Simulation summary

* NbO(N2H6)F5·H2O (Pnma): r²SCAN+rVV10 average Bader charge of N -0.81 e, average Bader charge of H 0.57 e, average Bader charge of Nb 3.00 e, average Bader charge of O -1.16 e, average Bader charge of F -0.73 e
* triclinic C$_{17}$H$_{13}$ClCuN$_4$O$_4$ (P-1, #2): r²SCAN+rVV10 average Bader charge of Cu 1.13 e, average Bader charge of C 0.28 e, average Bader charge of O -0.85 e, average Bader charge of N -0.91 e, average Bader charge of H 0.14 e, average Bader charge of Cl -0.74 e
* monoclinic AgCa$_3$Sr (Cm, #8): DFT (r2SCAN) average Bader charge of Sr 1.02 e, average Bader charge of Ca 0.61 e, average Bader charge of Ag -2.82 e
* cubic GaIrCoFe (F-43m, #216): DFT (r2SCAN) average Bader charge of Fe 0.65 e, average Bader charge of Co 0.08 e, average Bader charge of Ir -1.29 e, average Bader charge of Ga 0.56 e